Computed values

formula  symmetry  system  theory  remark  result
Hf4AlPb  #97  -  HSE06 hybrid DFT  -  formation energy -0.22 eV per atom
CoPtF6  #148  +0.8% biaxial strain in the (10-10) plane  SevenNet-l3i5 (machine-learned potential)  -  energy relative to the unstrained cell 0.343 meV/atom; mean in-plane stress, positive in tension 0.512 GPa
La2GaSbTe6  Cm  -  r2SCAN+D3(BJ)-ATM  -  formation energy -0.91 eV per atom
MoCl6  P-31m  at 0.5 GPa  PET-OMAD-S+D3(BJ) (machine-learned potential)  without LO-TO splitting  highest zone-center phonon 393 cm⁻¹